HSE06 ΔSCF on r2SCAN+rVV10 geometries predicts that an N atom (in C4H11N2, which has no bond to the surface; bonded to H and 2 C; donating an H bond to O; N-C 1.32 to 1.46 Å) of reacted N,N'-dimethylacetamidine (turned into C4H11N2 (with H from the slab, with no bond to the surface)) on α-cristobalite SiO2(101) with 4.9 single silanols per nm² (coverage 0.61 per nm²) (remark: not checked against measurements; other products may be lower) has a core-level N 1s binding-energy shift (relative to N bonded to H and 2 C in gaseous HMe-amd) of 0.72 eV.